silicon (100) surface (2×1) whose dimers each carry one hydrogen atom and one OH group, with all the groups on the same side of the row, C atom (in CH2; bonded to 2 H, and to 2 Si of the surface) of reacted CH2 (inserted into a surface Si-Si bond), coverage 0.85 per nm² | HSE06 ΔSCF on r²SCAN+rVV10 geometries (remark: not checked against measurements; the surface is metastable, as it has a lower form; other products may be lower) | C 1s BE shift from C with 4 bonded H neighbors in CH4 vapor -2.71 eV
Cu-Al compound Cu2Al3 (P-3m1), self-supporting film (orientation (11-20), thickness 0.82 nm), 4 atomic layers | RPBE on rescaled r²SCAN geometries (remark: this method missed its lab check on elements' work functions) | Φ 4.38 eV
bare monoclinic ZrO2(-111), C atom (bonded to O and Co, and to O of the surface) of intact adsorbed dicobalt hexacarbonyl tert-butylacetylene, coverage 0.75 per nm² | HSE06 ΔSCF on r²SCAN+rVV10 geometries (remark: its lab check passed, but had no case like this; at best metastable, as a reacted form is lower; less sure, as electrons probably drifted into a level that the hole pulls down) | C 1s BE (vs. E_vac of the adsorbate-free surface, one-point calibration to experiment) 292.36 eV
GaF3 (01-12) facet at its site of sixfold coordination, ligand transfer F* + SiHCl(CH3)2 → Cl* + SiHF(CH3)2, which hands Cl to a top Ga atom (originally bonded to 6 F), 2.01 nm² cell | ωB97M-V//r²SCAN+rVV10 (remark: r2SCAN+rVV10 missed its lab check on barriers; a lower path may exist; a more strongly bound state lies off this path) | highest overall barrier between any state and a later state, with the desorption step counted 1.33 eV
a bilayer of ZrSSe (Se-Zr-S from the bottom) on ZrSe2 in AbC AcB stacking, sites lettered from the bottom, anions in capitals, strained to a common lattice | r²SCAN+rVV10 (remark: not checked against measurements) | valence band maximum at the Γ point with respect to the top-surface vacuum level -5.785 eV | share of the VBM partial charge density in layer 1 from the bottom 99 % | share of the VBM partial charge density in layer 2 from the bottom 1 % | M-point conduction-band minimum (CBM) measured from the upper-surface vacuum level -5.095 eV | fraction of the CBM state localized on layer 1 from the bottom 0.00 % | fraction of the CBM state localized on layer 2 from the bottom 100 %
SiH3N(CH3)2 adsorbed on Si-terminated Mo3Si(110) precovered with 7.4 Br per nm², 1.35 nm² cell | r²SCAN+rVV10//rev-vdW-DF2 (remark: the same calculation in rev-vdW-DF2 missed its lab check on clean surfaces; it binds differently on the clean surface) | coverage-induced change in adsorption energy from the clean surface (positive if weaker) 2.01 eV
halite-structure MgO with 2 Hf and 2 vacancies on the Mg sublattice per 16 formula units, lowest arrangement found, stress-free, space group C2/m, pseudocubic axes a ≤ b ≤ c | DFT-LDA (remark: the same calculation in PBEsol on the r2SCAN+rVV10 structure missed its lab check) | optical dielectric constant ε_opt (E ∥ a) 3.43 | ε∞ along b 3.42 | clamped-ion dielectric constant in the c direction 3.42
I-doped CdTe (F-43m, 4.5×10²⁰ cm⁻³, 3.12% of Te sites substituted), periodic array of neutral dopants, at the undoped r2SCAN+rVV10 lattice, no spin-orbit coupling | LAK on r²SCAN geometries (remark: the same calculation in HSE06 missed its lab check) | theoretical Eg(doped) − Eg(undoped), taken between host-like band edges 0.002 eV
all-amorphous HfO2-on-In3GaZn2O8 stack, O atom (bonded to 3 Hf at 2.00 to 2.10 Å; 2.3 Å from the defect's centre; 3.2 Å into the amorphous HfO2 from the interface) at an O vacancy (charge +2; 5.5 Å into the amorphous HfO2 from the interface) in a stack | HSE (remark: one small model of the interface; includes a wider rearrangement of the stack; atoms move off their sites) | ground-state IAO charge of O -0.74 e
wurtzite aluminium nitride (P63mc), zinc-titanium pair (Zn_{Al}–Ti_{Al}), charge 0, atom: Ti with 4 N at 1.87 to 1.94 Å, part of the defect | HSE06 ΔSCF on r²SCAN geometries (remark: such values missed their lab check, which had only other elements) | Ti 2p core-level shift with respect to Ti_Al in the +1 charge state -0.69 eV
HCOO adsorbed on the Mo(110) surface precovered with 5.3 × 10^14 I atoms/cm², 1.12 nm² cell | RPBE//rev-vdW-DF2 (remark: the same calculation in rev-vdW-DF2 missed its lab check on clean surfaces) | formation energy w.r.t. H2O(g) + CH4(g) + H2(g) 1.80 eV | coverage-induced change in adsorption energy from the clean surface (positive if weaker) 0.81 eV
Zn2SnO4 (P4122), As on Zn's site, on the 4a site with 6 O neighbours at a mean 2.13 Å | DD-RSH-CAM (remark: the host's gap may be too wide) | ε(3+/1+) − Ev 3.42 eV | Ec − ε(3+/1+) 1.36 eV
third intermediate in the aqueous cleavage of the Si-N bond of SiF3-NHBH2 (a cluster model of SiBN) by water (helped by H3PO4), 3 further explicit waters, etchant at 1 mol/L, associative path; at this point: adduct | ωB97M-V/SMD//B3LYP-D4 | Wiberg bond order between the central Si and the leaving N 0.38 | intrinsic atomic orbital partial charge on the central silicon atom 2.04 e | IAO atomic charge on the departing N atom -0.83 e | Si-O Wiberg bond order (new bond) 0.71
(111) surface of CdF2, top Cd atom (originally bonded to 7 F) carrying 1 Me2amd (the surface has 1 F fewer; Me2amd = N,N'-dimethylacetamidinate), 1.50 nm² cell | r²SCAN+rVV10 (remark: a state may be metastable) | Bader net atomic charge (NAC) of Cd 1.44 e | total ligand charge by Bader partitioning -0.46 e | distance the Cd atom is displaced outwards -0.01 Å | smallest bond length linking the cadmium atom to the surface 2.25 Å | Nb(Cd–surface), remaining 6
hexagonal La2O3 (P-3m1), N on O's site, net spin 0 μB at charge +5 and 1 μB at charge +4 | r²SCAN (remark: an unsure charge correction; this method missed its lab check) | ε(5+/4+) − Ev 0.33 eV | Ec − ε(5+/4+) 3.89 eV
the reaction Al(C2H5)3* → Al(C2H5)2* + C2H5* on Al/Ni-terminated NiAl(110) precovered with 2.4 acac per nm², 1.64 nm² cell, acac: acetylacetonate | RPBE//rev-vdW-DF2 | transition-state energy relative to the gas-phase reactant 2.73 eV
bare Cu(111), surface Cu atom (bonded to H and 9 Cu, and to B of the adsorbate; 0.1 Å above the adsorbate-free surface's top heavy atom) beside the adsorbed product of the step BH3 → BH2* + H*, coverage 1.14 per nm² | PBEsol ΔSCF on r²SCAN+rVV10 geometries (remark: its lab check passed, but had no case like this; the product may have lower forms) | Cu 2p3/2 core-level binding energy relative to EF (calibrated against one experimental peak) 933.04 eV | Cu 2p3/2 chemical shift referenced to the substrate's own Cu 2p3/2 line 0.23 eV
Sn-doped polar orthorhombic HfO2 (Pca2₁) with Sn on 6.25% of cation sites, (111) film at +2% biaxial strain, one quasi-random Hf30Sn2O64 cell, uniform polarization reversal through the tetragonal structure | r²SCAN (remark: not checked against measurements; the tetragonal structure is distorted) | ferroelectric switching barrier 66.8 meV per formula unit | total energy change on polarization reversal with the dopant configuration frozen 6.2 meV per formula unit | spontaneous polarization Ps (half the switched charge along c) 42.6 μC/cm²
amorphous In-Zn-O with In:Zn = 1:5, Zn atom (bonded to 4 O at 1.91 to 2.03 Å) (the 3rd highest in coupling of 3 such), defect-free, quenched sample 4 | HSE06 on r²SCAN geometries (remark: such values missed their lab check; a learned potential made the glass) | ⁶⁷Zn quadrupolar coupling constant C_Q -19.9 MHz
SiO2 film on the Si(001) substrate, Si atom (bonded to 3 O at 1.60 to 1.62 Å and 1 Br at 2.20 Å; bonded to the added Br; 3.2 Å into the amorphous SiO2 from the interface) at a Si dangling bond (backed by three O) with added Br (charge 0; 2.9 Å into the amorphous SiO2 from the interface) in a stack | PBEsol ΔSCF on HSE06 geometries (remark: atoms' shifts narrowly missed their lab check; one small model of the interface; the frozen core made Si's shifts 12% too large in test molecules; includes this model's interface dipole) | Si 2p core-level binding-energy shift ΔEB from the average peak position inside the pristine silicon 3.76 eV | Si 2p core-level shift in the initial-state approximation, relative to the average for atoms inside the silicon in the absence of the defect 1.88 eV | Si 2p XPS shift, screening part (ref. average peak position inside defect-free silicon) 1.88 eV
amorphous In-Zn-O with In:Zn = 1:1, O atom (bonded to 2 In and 2 Zn; 2.50 Å from the defect) at interstitial H (charge -1; as H on metal; nearest metals Zn at 1.6 Å, Zn at 1.6 Å, In at 2.9 Å, In at 2.9 Å and In at 3.2 Å) | r²SCAN (remark: such values missed their lab check; a learned potential made the glass; usually not the lowest form at this charge; includes a lasting rearrangement of the glass) | nuclear quadrupole coupling constant C_Q of ¹⁷O 4.25 MHz | EFG tensor asymmetry 0.74
amorphous indium gallium zinc oxide with an atomic ratio of In:Ga:Zn = 1:1:2, O atom (bonded to 4 Zn; 3.33 Å from the defect) at interstitial H (charge -1; as a hydroxyl; nearest metals Zn at 2.4 Å, Zn at 2.5 Å, Zn at 2.5 Å, Ga at 2.5 Å and Zn at 2.9 Å) | r²SCAN (remark: not checked against measurements; a learned potential made the glass; it may ionize in a larger cell; metals trap two of the electrons, and in HSE06 such forms are almost never as stable as charge +1; without the cell's charged background, about 0.2 eV higher per unit of positive charge; with the core hole its sign may differ) | O 1s binding energy shift without final-state effects, relative to the O average in the defect-free film -0.02 eV | O 1s binding energy shift in the initial-state approximation, relative to the same atom without the defect -0.03 eV
(01-12) face of α-AlF3 after addition of one AlF3 formula unit, ligand transfer F* + SiI(CH3)3 → I* + SiF(CH3)3, which hands I to the added Al atom (originally bonded to 5 F), 1.92 nm² cell | r²SCAN+rVV10 (remark: this method missed its lab check on barriers; a higher saddle may lie on the way; a lower path may exist; the barrier may be largely the molecule's release from another site; the product has a lower form) | highest overall barrier between any state and a later state, with the desorption step counted 1.89 eV
ordered Hf0.5Zr0.5O2 (Pc), vacancy-magnesium pair (V_{O}–Mg_{Hf}), on the O site with 2 Hf + 1 Zr neighbours at a mean 2.11 Å, net spin 1 μB at charge +1 and 0 μB at charge 0 | HSE (remark: one charge is never the lowest (negative U); such values missed their lab check) | effective phonon energy at charge +1, +1/0 configuration coordinate 33 meV | E_rel (q = 0, from the q = +1 geometry) 1.41 eV | Huang–Rhys factor on the q = 0 potential energy surface, starting from the q = +1 structure 34 | effective phonon energy at charge 0, +1/0 configuration coordinate 37 meV | PL band width W(0 K) for electron capture by the +1 state 0.59 eV
wurtzite Al0.67Sc0.33N(0001) film sandwiched between two Pt(111) electrodes under short-circuit boundary conditions, 8 cation planes thick, ordered alloy with zigzag chains of the rarer cation, fcc Pt strained to fit the film, single domain, with In in place of all the outermost cations at its top interface, at the top electrode | r²SCAN+rVV10 (remark: this method missed its lab check; a band edge is near the Fermi level in r2SCAN+rVV10, so carriers may spill into the film; an interface reacted; includes any change in the interface's bonding) | switching-induced shift of the electron injection barrier (P away from minus toward the electrode) -0.84 eV | effective screening length λ_eff -0.034 Å
interstitial H near SiO2 on the (0001) and (000-1) faces of 4H-SiC, 3.1 Å into the amorphous SiO2 from interface 2, the C face, (000-1), of 4H-SiC against SiO2, bonded to 1 O at charge +1, bonded to 1 O at charge -1 | TASK (remark: one site in one model; its rebonding leaves an atom further out short of a bond; the H stays a proton, with its electrons on the stack's own atoms; the same calculation in HSE06 missed its lab check) | effective correlation energy U for defect charge q = 0 1.64 eV
OH-terminated α-cristobalite SiO2(101) with 4.9 single Si-OH groups per nm², band of the bend of OH bonded to Si (the lower in wavenumber of 2 such; 2 modes per cell) at the reacting site before the step O-Ru(C5H5)* + HCOOH → O-Ru(O2CH)* + CpH (earlier: RuCp2 binds at O-H and loses Cp as CpH), 1.6 nm² cell | GGA-PBEsol (remark: not checked against measurements; rough, from few k-points) | per-cell infrared absorption intensity summed over x and y in the surface plane 260 km/mol
hydroxylated alpha-phase Al2O3 (0001) with 15.3 × 10¹⁴ bridging OH groups per cm², N atom (in C4H12N2Sb; bonded to 2 C and Sb; accepting an H bond from O; one of 2 alike) of the adsorbed product of the step O-H* + Sb(NMe2)3 → O-Sb(NMe2)2* + HNMe2, coverage 0.73 per nm² | HSE06 ΔSCF on r²SCAN+rVV10 geometries (remark: not checked against measurements; the product may have lower forms; less sure, as electrons probably drifted into a level that the hole pulls down) | core-level N 1s binding-energy shift (relative to N bonded to 2 C and Sb in gaseous Sb(NMe2)3) -0.77 eV
cassiterite (stannic oxide), substitutional scandium impurity at the tin site (Sc_{Sn}), charge +1, spin 1, about C2v symmetry, nucleus: Sn with 6 O at 2.01 to 2.18 Å, 2.18 Å from the atom with the most spin, mean of 2 alike | PBEsol on HSE06 geometries (remark: not a gapped ground state in this method) | integrated spin magnetization in the atom's Voronoi volume -0.006 electrons
gas-phase dissociative ionization e⁻ + Cu(nacnac)(SMe2) → Cu(SMe2)⁺ + nacnac + 2 e⁻, nacnac: N,N'-dimethyl-2,4-pentanediiminato | r²SCAN-D4//ωB97X-D3(BJ) (remark: not checked against measurements) | reaction threshold energy from thermochemistry at 0 K 9.90 eV
Be-doped SiGe (F-43m, 3.7×10²⁰ cm⁻³, 1.56% of Si sites substituted), ordered alloy, periodic array of neutral dopants, at the undoped r2SCAN lattice | r²SCAN (remark: the same calculation in HSE06 missed its lab check) | spin-orbit correction to the optical mass of the rigid-band host at equal hole concentration 8 %
amorphous In-Ga-O with In:Ga = 1:2, O atom (bonded to 1 In and 2 Ga; 3.83 Å from the defect) at interstitial H (charge -1; as H on metal; nearest metals Ga at 1.8 Å, In at 2.0 Å, In at 2.7 Å, Ga at 3.2 Å and In at 3.4 Å) | LAK on r²SCAN geometries (remark: such values missed their lab check; a learned potential made the glass; usually not the lowest form at this charge; the sign means little, as η is near 1) | nuclear quadrupole coupling constant C_Q of ¹⁷O 4.42 MHz